First-principles data

Within HSE06 ΔSCF on r2SCAN+rVV10 geometries, a C atom (in a molecule with no bond to the surface; bonded to 3 H and C; one of 3 alike) of intact adsorbed dicobalt hexacarbonyl tert-butylacetylene on amorphous SiO2 with 4.1 Si-CH3 groups/nm² (coverage 0.69 per nm²) (remark: not checked against measurements; one small patch, and a learned potential made the glass) is found to have a core-level C 1s binding-energy shift (relative to C bonded to 3 H and C in gaseous CCTBA) of -1.08 eV.